First-principles data

In2Ga4NP4As (space group P1)
functional: r²SCAN
hole conductivity effective mass (directional harmonic mean): 0.227 m0
largest normal-mode wavenumber at the simulation cell's Brillouin-zone center: 542.1 cm^-1
energy relative to the composition-weighted average of In6NP4As and Ga6NP4As in their R3 forms: -7.322 meV atom⁻¹

K2TaSBr5 (space group I4mm)
functional: r2SCAN+rVV10
remark: doubtful
hole conductivity effective mass (directional harmonic mean): 1.103 m0

barium yttrium oxide (space group Fd-3m)
functional: OFR2
hole conductivity effective mass (directional harmonic mean): 1.439 m0

YAgGe2S4 (space group P2/m)
functional: GGA-PBEsol
remark: doubtful: the gap is so narrow that the bands may be inverted
hole conductivity effective mass (directional harmonic mean): 0.231 m0

ordered AlP0.8As0.2 (space group I-4m2)
functional: MS-B86bl
hole conductivity effective mass (directional harmonic mean): 0.385 m0

BiSbNb2O8 (space group P-1)
functional: r²SCAN
hole conductivity effective mass (directional harmonic mean): 1.831 m0
largest normal-mode wavenumber at the simulation cell's Brillouin-zone center: 895.3 cm^-1
energy relative to the composition-weighted average of BiNbO4 and SbNbO4 in their P-1 forms: -6.247 meV atom⁻¹

NaPbCl3 (space group Pm)
functional: TASK
remark: doubtful
hole conductivity effective mass (directional harmonic mean): 1.778 m0

Lu2ScInN4 (space group P4/mmm)
functional: r²SCAN
hole conductivity effective mass (directional harmonic mean): 0.227 m0

CdNiC2O6 (space group R-3)
functional: PBEsol+SOC
remark: doubtful
hole conductivity effective mass (directional harmonic mean): 2.314 m0

Mg2Zn5STe6 (space group R3m)
functional: HLE16
hole conductivity effective mass (directional harmonic mean): 0.551 m0

Ba2Sr4ZrO8 (space group I4/mmm)
functional: r²SCAN
hole conductivity effective mass (directional harmonic mean): 0.870 m0
largest normal-mode wavenumber at the simulation cell's Brillouin-zone center: 563.7 cm^-1
energy relative to the composition-weighted average of Sr6ZrO8 and Ba6ZrO8 in their Fm-3m forms: 36.24 meV atom⁻¹

LiZnSO4F (space group C2/c)
functional: r²SCAN
hole conductivity effective mass (directional harmonic mean): 2.050 m0

SnGe4O9 (space group C2)
functional: optB86b-vdW
remark: doubtful
hole conductivity effective mass (directional harmonic mean): 2.517 m0

Cd7Se6Te (space group R3m)
functional: r²SCAN
hole conductivity effective mass (directional harmonic mean): 0.308 m0

Rb2HgGeSe4 (space group I-42m)
functional: PBEsol+D3(BJ)
hole conductivity effective mass (directional harmonic mean): 0.581 m0

CsRbZnS (space group F-43m)
functional: TASK
hole conductivity effective mass (directional harmonic mean): 1.245 m0

zinc carbodiimide (space group R-3m)
functional: rVV10
remark: doubtful
hole conductivity effective mass (directional harmonic mean): 0.895 m0

Ca3SSe2 (space group P-3m1)
functional: mTASK
hole conductivity effective mass (directional harmonic mean): 0.577 m0

SrMgAsH (space group P3m1)
functional: LDA
remark: doubtful: it relaxed to a cell whose proportions differ from the given one's by over 8%
hole conductivity effective mass (directional harmonic mean): 0.306 m0

In2Ga2SeS2Te (space group Cm)
functional: rVV10
remark: doubtful: the gap is so narrow that the bands may be inverted
hole conductivity effective mass (directional harmonic mean): 0.163 m0

MgZn4S4Se (space group Imm2)
functional: r²SCAN
hole conductivity effective mass (directional harmonic mean): 0.511 m0

ScInGaN3 (space group P3m1)
functional: LDA
hole conductivity effective mass (directional harmonic mean): 0.651 m0

caesium silver bismuth bromide double perovskite, at 4 GPa
functional: TASK
hole conductivity effective mass (directional harmonic mean): 0.316 m0

ordered GaP0.8As0.2 (space group I-4m2)
functional: r²SCAN
hole conductivity effective mass (directional harmonic mean): 0.209 m0

Al4S4TeSe (space group Cm)
functional: HSE06+D3(BJ)
hole conductivity effective mass (directional harmonic mean): 0.388 m0
shear modulus (VRH average): 22.30 GPa
VRH-averaged elastic modulus E: 56.35 GPa
largest normal-mode wavenumber at the simulation cell's Brillouin-zone center: 507.8 cm^-1
energy relative to the composition-weighted average of Al2S2Se and Al2S2Te in their C2/m forms: 5.917 meV atom⁻¹
νH: 0.263

BaLuO6Cl (space group P312)
functional: r²SCAN
hole conductivity effective mass (directional harmonic mean): 3.671 m0

MgBe3Se3Te (space group Pmm2)
functional: r²SCAN
hole conductivity effective mass (directional harmonic mean): 0.454 m0

K2TeBr4 (space group I4/mmm)
functional: GGA-PBEsol
remark: doubtful
hole conductivity effective mass (directional harmonic mean): 3.866 m0

Sr2SeH2 (space group I4/mmm)
functional: MS2
remark: doubtful
hole conductivity effective mass (directional harmonic mean): 0.930 m0

Al2Si2S3O3 (space group P1)
functional: r²SCAN
hole conductivity effective mass (directional harmonic mean): 1.255 m0
largest normal-mode wavenumber at the simulation cell's Brillouin-zone center: 869.4 cm^-1

K5AuO2Se (space group P4/mmm)
functional: GGA-PBEsol
remark: doubtful
hole conductivity effective mass (directional harmonic mean): 2.048 m0

Cd2AlBiO6 (space group R3)
functional: r2SCAN+D4
hole conductivity effective mass (directional harmonic mean): 2.057 m0